Computed values

When MgHg2ZnSe4 in P-42m is calculated with r2SCAN meta-GGA, the lowest optical phonon at the zone centre (negative if imaginary) is 18.06 cm⁻¹.
We ran MACE-MPA-0 (machine-learned potential) on BaHfBi2O8 in C2/m and found that its bulk modulus is 50 GPa.
We ran PET-MAD-S 1.6+D3(BJ) (machine-learned potential) on Ra3BaO4 in Cmmm and found that its volume is 22.5 Å³ per atom.
We ran DFT (PBEsol) on LaSeS in Cm and found that its static permittivity is 15.6.
When In4S5Te in C2/m is calculated with mBEEF, the calculated band gap is 0.00 eV.
We ran r2SCAN meta-GGA on ZnO2 in Pa-3 (-4.5% biaxial strain in the (001) plane) and found that its mean in-plane stress, positive in tension is -15.25 GPa.
We ran rVV10 on NbReMo2Se8 in Pmm2 (remark: without LO-TO splitting) and found that its top optical phonon is 310 cm⁻¹.
When Pb3SnS4 in C2/m (+1.5% biaxial (001) strain at constant perpendicular cell length) is calculated with SevenNet-l3i5 (machine-learned potential), the lowest optical phonon at the zone centre (negative if imaginary) is -64.61 cm⁻¹.
We ran DFT (PBEsol) on La4Se3O4 in Amm2 (-0.8% (010) biaxial strain) and found that its energy relative to the unstrained cell is 1.242 meV/atom and its mean in-plane stress, positive in tension is -1.237 GPa.
When SnZrI6 in R-3 is calculated with HSE06 hybrid DFT, the volume is 41.7 Å³ per atom.
We ran GLLB-SC on Cd2HgZnSe2S2 in Pmm2 and found that its calculated band gap is 1.21 eV.
When Sr3Ga2O6 in I4/mmm is calculated with PET-MAD-S 1.6+D3(BJ) (machine-learned potential), the lowest optical phonon at the zone centre (negative if imaginary) is 86.81 cm⁻¹, the mean lattice thermal conductivity at 300 K is 5.713 W/(m K), the lattice thermal conductivity across the c axis at 300 K is 6.289 W/(m K), the lattice thermal conductivity along the c axis at 300 K is 4.563 W/(m K) and the mean lattice thermal conductivity at 300 K with a single isotope of each element is 5.726 W/(m K).